DFT results

Calculations on LaTiMnB₂ (F222, orthorhombic) with MACE-MPA-0 (machine-learned potential) yield a ΔE_mix vs. I4/mmm LaMn₂B₂ and I4/mmm LaTi₂B₂ of 33.91 meV per atom.